crystal, space group, case, theory, remark, result
IrCr, P4/mmm, -, DFT (PBEsol), "doubtful: the cells may be in different spin or electronic states, so their differences needn't come from the stated change", average DOS within approximately ±0.2 eV of the Fermi level 0.926 states/eV per atom
Au5Ba2As3, C222, "lead-on-gold substitution (site 4 of 4), 1 out of 15", PET-OMAD-S (machine-learned potential), -, substitution energy 0.1 eV